Bi₂PbS₄ (R3̄m) by LDA -> calculated smallest direct gap 0.394 eV
Zn₂Cd₃Se₂Te₃ (R3m) by HISS -> calculated smallest direct gap 1.326 eV